{"compound": "CuSr2LiN2", "space_group": "P4_2/mnm", "method": "DFT (r2SCAN)", "ΔHf [eV per atom]": -0.61}